Simulation summary

With MACE-MPA-0 (machine-learned potential), we obtain for the point defect Fe_Ni⁰ (next to 5 Co, 3 Fe and 4 Ni) in monoclinic Fe2Co5Ni5 (space group No. 12) (36-site supercell, all Δμ = 0 relative to the elemental phases) a defect formation energy of 0.17 eV.
Calculations on a (010)-oriented surface of orthorhombic InBiO4 (space group No. 65) (d_slab = 10.6 Å) with DFT-PBEsol yield a surface energy of 0.56 J/m².
With DFT-r2SCAN, we obtain for the point defect Ca_Ba in tetragonal BaSe2S (space group No. 113) (1/8 substitution) a calculated widest gap near the Fermi level of 1.336 eV and a calculated gap between filled and empty levels of 1.336 eV.
Calculations on orthorhombic RbHS (space group No. 63) with DFT-HSE06 yield a calculated band gap of 4.15 eV.
With DFT-r2SCAN, we obtain for hexagonal CaPt3B (space group No. 187) a density of states within about 0.4 eV of the Fermi level of 0.200 states/eV per atom.
With DFT-r2SCAN, we obtain for the point defect P_Sb⁰ in rhombohedral Ga8P5Sb3 (space group No. 146) (32-site supercell, all Δμ = 0 relative to the elemental phases) a defect formation energy of -0.64 eV.
With DFT-r2SCAN, we obtain for monoclinic Sr2Au3Ag (space group No. 8) a density of states within about 0.4 eV of the Fermi level of 0.308 states/eV per atom.
With DFT-HSE06, we obtain for the (11-20) surface of CaPtGa (space group P-6m2) (6.4 Å film) a work function of 3.52 eV.